First-principles data

1. polar orthorhombic HfO2 (space group Pca21), scandium-zirconium pair (ScHf–ZrHf), charge 0, spin 1/2, about C1 symmetry, nucleus: Sc with 7 O at 2.11 to 2.30 Å, part of the defect, 2.16 Å from the atom with the most spin: DD-PBE0 on HSE06 geometries (remark: transition-metal guests' couplings missed their lab check; the electron may be partly the host's own) scandium-45 isotropic hyperfine constant -14.1 MHz, axial anisotropic part b of the scandium-45 hyperfine tensor (A∥ = a + 2b) -0.32 MHz
2. α-cristobalite SiO2(101) with a single-silanol density of 4.9 nm⁻², reaction O-AlMe2* + tBuOH → O-AlMe(OtBu)* + CH4 (co-reactant's ligand exchange; following O-H* + AlMe3 → O-AlMe2* + CH4; the grafted Al is bonded to one O and one OH of the surface), simulation cell of area 1.63 nm²: r2SCAN+rVV10 post-reaction HOMO level of the slab relative to E_vac (any gaseous by-product removed) -7.32 eV, lowest unoccupied orbital energy of the slab on the vacuum scale after the step, once any gaseous product has left -1.08 eV, net change over the step in the simulation cell's out-of-plane dipole (positive outwards, initial surface to final surface, any gas-phase product removed) 0.65 e Å